Simulation summary

ilmenite lithium metaniobate, wavelength: 589
functional: HSE06 with independent particles, at 589 nm
sub-direct-gap refractive index at 589 nm calculated with the HSE06 hybrid functional: 2.07
Δn at 589 nm (HSE06 bands, for hν < direct E$_{g}$): 0.238